Computed values

crystal  system  method  remark  E(TS) − E(adsorbed reactants) [eV]  TS energy relative to isolated reactants [eV]  reverse barrier from the adsorbed products [eV]  overall barrier Eb (biggest climb from any state to a downstream state, up to and including desorption) [eV]
(101) surface of α-cristobalite SiO2 with 4.9 Q³ silanols per nm²  reaction O-H* + Al2Me6 → O-Al2Me5* + CH4 (first ligand exchange), 1.63 nm² supercell  RPBE//r2SCAN+rVV10  r2SCAN+rVV10 missed its lab check on barriers  0.84  1.15  2.41  1.15